Calculated properties

When a Ga atom (bonded to 4 O; 3.07 Å from the defect) at an O vacancy holding one H (charge +1; as H on metal; the missing O was bonded to 1 In, 1 Ga and 1 Zn; nearest metals Ga at 1.8 Å, In at 2.1 Å, Zn at 2.3 Å, Ga at 3.1 Å and In at 3.7 Å) in amorphous phase of In-Ga-Zn-O with 3:2:1 cation stoichiometry is calculated with r²SCAN (remark: such values missed their lab check; a learned potential made the glass), the NQCC C_Q for Ga-71 is -20.9 MHz and the asymmetry parameter η of the electric field gradient tensor is 0.67.
We ran B2GP-PLYP-D3(BJ)//ωB97X-D3(BJ) on gaseous MgCp(vinyl) (name: (cyclopentadienyl)(vinyl)magnesium) (remark: not checked against measurements; the ion is at best metastable) and found that its EA (adiabatic) is -0.08 eV and its negative-ion vertical detachment energy is 0.46 eV.
We ran RPBE//rev-vdW-DF2 on dissociation of adsorbed SiCl2OH into SiClOH* and Cl* on Si-terminated Mo5Si3(110) (remark: not checked against measurements) and found that its ΔE_r (each adsorbed species calculated separately) is -0.49 eV.
When a surface O atom (bonded to 3 Ti, and to Hf of the adsorbate; 1.8 Å below the adsorbate-free surface's top heavy atom; one of 2 alike) beside intact adsorbed HfBr4 on (001)-oriented anatase TiO2 after surface hydroxylation (4.7 × 10¹⁴ terminal OH groups/cm²) (coverage 0.78 per nm²) is calculated with r2SCAN ΔSCF on r2SCAN+rVV10 geometries (remark: its lab check passed, but had no case like this; the real surface's full reconstruction is left out), the BE(O 1s) relative to E_vac of the surface prior to adsorption (single-line experimental calibration) is 535.88 eV, the O 1s chemical shift referenced to the substrate's own O 1s line is 0.22 eV, the O 1s CLS in the initial-state approximation, relative to the substrate peak is 0.05 eV and the final-state relaxation term in BE(O 1s) − BE(substrate O 1s) is 0.17 eV.
When monolayer PbSnS2 in the SnS structure, Sn and S on top, Pb and S at the bottom (relaxed from a polar start) is calculated with DFT-LDA (remark: not checked against measurements), the lattice parameter (armchair) is 4.090 angstrom, the lattice constant along the zigzag direction is 4.067 angstrom, the distance between the top and bottom atomic planes is 2.84 angstrom, the polar metal displacement (armchair direction) is 0.099 angstrom, the 2D in-plane polarization P_in is 94 pC/m and the electrostatic potential step ΔV (upper minus lower vacuum) is -0.672 V.
When an intermediate of the gas-phase protolysis SiH(N(CH3)2)3 + HI → SiHI(N(CH3)2)2 + HN(CH3)2 (singlet, whose only reacting bonds are the old Si-N and the new H-N) is calculated with ωB97M-V//ωB97X-D3(BJ) (remark: not checked against measurements), the relative enthalpy ΔH at 298 K (isolated reactants taken as zero) is -62.6 kJ/mol.
When Zr substituting for one Si atom in the top layer of the Ni/Si-terminated NiSi(111) surface (axes b < a < c) is calculated with BEEF-vdW on rescaled rev-vdW-DF2 geometries (remark: the same calculation in rev-vdW-DF2 missed its lab check on pure metals), the E_f(Zr_Si) with respect to solid Zr and Si is -0.23 eV and the segregation energy ΔE_seg referenced to a like site 4.9 Å beneath the surface (negative values favour this site) is -0.76 eV.
When a surface Hf atom (bonded to 6 O, and to O of the adsorbate; 4.0 Å below the adsorbate-free surface's top heavy atom) beside intact adsorbed acetylacetone (enol) on am-HfO2 with a surface F concentration of 6.7 at./nm² (coverage 0.84 per nm²) is calculated with PBEsol ΔSCF on r2SCAN+rVV10 geometries (remark: its lab check passed, but had no case like this; one small patch, and a learned potential made the glass; the surface is metastable, as it has a lower form; less sure for a transition metal in a compound), the Hf 4f7/2 chemical shift referenced to the substrate's own Hf 4f7/2 line is 0.03 eV.
We ran LAK ΔSCF on r2SCAN geometries on an In atom (with a share of the trapped electrons; neighbours O at 2.16, 2.23, 2.31, 2.31 and 2.51 Å; nearest metal Ga at 2.61 Å; 3.75 Å from the defect) at interstitial H (charge -1; as a hydroxyl; nearest metals Ga at 2.3 Å, In at 2.5 Å, In at 2.5 Å, In at 2.8 Å and Ga at 3.1 Å) in amorphous In-Ga oxide (In:Ga = 1:2) (remark: not checked against measurements; a learned potential made the glass; metals trap two of the electrons, and in HSE06 such forms are almost never as stable as charge +1; includes a lasting rearrangement of the glass; without the cell's charged background, about 0.2 eV higher per unit of positive charge) and found that its core-electron binding energy shift ΔCEBE of In 3d from the In mean in the defect-free film is -0.35 eV.
We ran a mean-field microkinetic model on r2SCAN+rVV10//rev-vdW-DF2 (worse than guessing on published processes) on thermal ALD of Mo3Si on Si-terminated Mo3Si(110) using Mo(N(CH3)2)4 followed by SiH3Cl (doses: 10 Pa for 2 s then 100 Pa for 10 s, with 5 s purges) (remark: this model missed its lab check; growth from the precursor alone may be false; the model has no sink for the precursor's carbon, so any that stays limits growth; some by-products' volatility is assumed; saturation is unsure, as dense layers rebuild the surface; self-limited growth, off the film's composition, with solid C favoured; the precursor alone deposits more if its residues can form a compound; not yet steady; growth that counts as self-limited may still rise with the dose) and found that its net GPC (Mo, 300 °C) is 0.27 atoms/nm² and its net GPC (Si, 300 °C) is 0.54 atoms/nm².
We ran r2SCAN on HSE06 geometries on the Ti-vacancy pair (Ti_Mg–V_O) in MgO (magnesium oxide) (charge -1, spin 3/2, about C4v symmetry, nucleus: Mg with 5 O at 2.12 to 2.13 Å, 3.92 Å from the atom with the most spin) (remark: the isotropic part lacks core polarization) and found that its A_iso(²⁵Mg) is 6.49 MHz and its b(²⁵Mg) = (A∥ − a)/2 is 0.28 MHz.
We ran r2SCAN on HSE06 geometries on Al on C's site next to Mg on C's site in C (space group Fd-3m) (charge +1, spin 1, about C3v symmetry) (remark: such values missed their lab check; not corrected for spin contamination) and found that its axial ZFS D_SS from the spin-spin interaction alone is 2255 MHz and its spin-spin ZFS parameter abs(E_SS) is 0.00 MHz.
We ran r2SCAN+rVV10 on single H2 molecule + free-standing monolayer 1H-MoTe2 with one V_Te in the top plane (remark: r2SCAN+rVV10 missed its lab check on the few such cases measured; the molecule can also react with the sheet) and found that its E_ads,phys (upper side, < 0 if bound) is -0.078 eV.
We ran HSE06 on r2SCAN geometries on a Zn atom (bonded to 4 O; to 5 O without the defect; 2.65 Å from the defect) at interstitial H (charge -1; as a hydroxyl; nearest metals Zn at 2.5 Å, Zn at 2.6 Å, Zn at 2.7 Å, Zn at 2.7 Å and Zn at 2.8 Å) in In-Zn-O in the amorphous phase (In:Zn at. ratio 1:3) (remark: such values missed their lab check; a learned potential made the glass; it may ionize in a larger cell; metals trap two of the electrons, and in HSE06 such forms are almost never as stable as charge +1; includes a lasting rearrangement of the glass) and found that its ⁶⁷Zn quadrupolar coupling constant C_Q is 19.7 MHz.
We ran HISS on V_Si close to the interface between nitrided SiO2 and the polar faces of 4H-SiC (3.2 Å into the 4H-SiC from interface 1, the Si face, (0001), of 4H-SiC against nitrided SiO2, at a site bonded to 4 C) (remark: one site in one model; the defect moves or rebonds away from this site; its rebonding leaves an atom further out short of a bond; a broken-symmetry spin state; the same calculation in HSE06 missed its lab check) and found that its defect effective U parameter centered on charge state +1 is 0.94 eV and its defect effective U parameter centered on charge state 0 is 0.10 eV.
We ran PBEsol ΔSCF on r2SCAN+rVV10 geometries on a Mo atom (in Cl3HMoO2; bonded to 2 O and 3 Cl, and to O of the surface) of the adsorbed product of the step O-MoCl4* + H2O2 → O-MoCl3(OOH)* + HCl (earlier: MoCl5 binds at O-H and loses Cl as HCl) on OH-terminated α-cristobalite SiO2(101) bearing 4.9 single Si–OH groups per square nanometer (coverage 0.61 per nm²) (remark: its lab check passed, but had no case like this; its calibration, in a metal, may not carry over; the product may have lower forms; about the mean of a spin-split line; functionals disagree widely; less sure for a transition metal in a compound) and found that its BE(Mo 3d5/2) relative to E_vac of the surface prior to adsorption (single-line experimental calibration) is 237.68 eV.
We ran HSE on the Y-H pair (Y_Al–H_i) in alpha-aluminum oxide (space group R-3c) (charge 0, spin 1/2, about C1 symmetry, nucleus: O with 4 Al at 1.87 to 2.01 Å and 1 H at 2.01 Å, 2.01 Å from the atom with the most spin) (remark: this charge is never the stable one) and found that its oxygen-17 hyperfine interaction tensor eigenvalue closest to zero is -33.2 MHz, its ¹⁷O HFC principal value A_ii (second largest in magnitude) is -33.3 MHz, its oxygen-17 hyperfine interaction tensor eigenvalue farthest from zero is -63.3 MHz and its core correction A_1c to the ¹⁷O Fermi-contact hyperfine coupling is 7.44 MHz.
When Rh(CH2CHCH2) on Si-terminated MnP-type RhSi(011) (cell axes b < a < c) pre-covered with 15.2 Si/nm² (1.58 nm² cell) is calculated with rev-vdW-DF2, the q_Bader(ads) is -0.70 e, the ΔWF on adsorption is -0.34 eV and the ω_max of the adsorbate (harmonic) is 3121 cm^-1.
When the Ga_As centre near the interface of Al2O3-capped In0.5Ga0.5As(110) (9.1 Å into the In0.5Ga0.5As from interface 2, the lower (110) face of In0.5Ga0.5As against Al2O3, at a site bonded to 2 Ga + 2 In) is calculated with HSE (remark: one site in one model), the spin-only total magnetic moment of the supercell, charge state +1 is 1 μ_B, the shortest bond length of the Ga atom, to Ga, charge state +1 is 2.438 angstrom, the q_IAO(Ga), charge state +1 is -0.05 e and the largest Hirshfeld-projected spin on any one atom, an Ga atom, charge state +1 is 0.23 μ_B.
We ran r2SCAN on r2SCAN+rVV10 geometries on reacted XeF2 (split into Xe (with no bond to the surface) and 2 × F (on Si)) on dimerized Si(100) (2×1) fully covered by NH2/H pairs, one per dimer, with the NH2 groups in line along one side of the row (coverage 0.85 per nm²) (remark: other products may be lower) and found that its vacuum level (VL) shift due to the adsorbate, referenced to the adsorbate-free surface is 0.13 eV.
We ran r2SCAN+rVV10 on GaN(10-10) with one NH2 on each top Ga and one H on each top N, with adsorbed O2 (coverage 1.01 per nm², intact) and found that its shortest nonbonded O···H distance between adsorbate O and surface H is 2.45 angstrom and its largest change in O–O bond distance upon adsorption is 0.002 angstrom.
We ran r²SCAN on interstitial He (He_i) diffusion in RhAl (rhodium aluminide) (space group Pm-3m) (at the highest saddle for diffusion in three dimensions, He next to 2 Al and 2 Rh) (remark: rough, from a coarse k-mesh) and found that its V_rel is 10.2 Å³.
When Ga2O3 (gallium(III) oxide) (space group R-3c) (corundum-type structure, in shear on (0001) along [2-1-10], other stresses relaxed) is calculated with r²SCAN (remark: not checked against measurements), the engineering shear strain at peak shear stress is 15.1 %.
When the formation of SnF3Cl and Sn(OH)3(NH2) from HCl and Sn(OH)3(NHSnF3) in aqueous solution (undissociated molecules at 1 mol/L in pure water, no explicit solvent) is calculated with r2SCAN-D4/SMD//B3LYP-D4 (remark: checked against only a few measurements), the reaction free energy at 25 °C is -51.1 kJ/mol.